Calculations on Zr<sub>6</sub>GaGe (P-6m2) with DFT-LDA (remark: doubtful: it includes the strain energy of another functional's geometry) yield a formation energy of -0.4 eV/atom.
Calculations on CaGa<sub>2</sub>Al<sub>2</sub> (P4/nmm) with BEEF-vdW yield a formation energy of -0.3 eV/atom.
With HSE06 hybrid DFT, we obtain for ordered Cd<sub>0.5</sub>Hg<sub>0.25</sub>Zn<sub>0.25</sub>Se (Amm2) (remark: doubtful: it includes the strain energy of another functional's geometry) a formation energy of -0.7 eV/atom.
Calculations on ordered GaP<sub>0.6</sub>As<sub>0.4</sub> (Imm2) with WC (remark: doubtful: it includes the strain energy of another functional's geometry) yield a formation energy of -0.4 eV/atom.
With PBEsol+D3(BJ), we obtain for KRbMg<sub>3</sub>GeP<sub>4</sub> (P2) a formation energy of -0.5 eV/atom.
Calculations on Mg3AuAg2 (P4/mmm) with r2SCAN meta-GGA yield a formation energy of -0.3 eV/atom.
Calculations on ordered GaP<sub>0.4</sub>As<sub>0.6</sub> (Imm2) with GGA-PBEsol yield a formation energy of -0.3 eV/atom.
With SCAN, we obtain for SrPd<sub>2</sub>Al (P6<sub>3</sub>/mmc) a formation energy of -0.9 eV/atom.
With DFT-LDA, we obtain for Ta4W2Mo3 (P-3m1) a formation energy of -0.1 eV/atom.
With PET-OMat-S (machine-learned potential), we obtain for Sr<sub>5</sub>AsP<sub>7</sub> (Cm) a formation energy of -0.9 eV/atom.
Calculations on Mg<sub>2</sub>Ti<sub>3</sub>Ag (P4/mmm) with optB88-vdW (remark: doubtful: it relaxed to a cell whose proportions differ from the given one's by over 8%) yield a formation energy of 0.2 eV/atom.
Calculations on Hf<sub>2</sub>GaGe<sub>3</sub> (R-3m) with GGA-PBEsol yield a formation energy of -0.1 eV/atom.